4H-silicon carbide [P63mc], defect pair of vanadium at the Si position and S at the C position by HSE06 => total magnetisation (charge state +3) 0 Bohr magnetons, total magnetisation (charge state +2) 1 Bohr magnetons, total magnetisation (charge state +1) 2 Bohr magnetons, total magnetisation (charge state 0) 3 Bohr magnetons